Co2NiAl [P4/mmm, #123], Sn_{Al} defect, 1 in 8
functional: PET-OMat-S (machine-learned potential)
substitution energy: 1.3 eV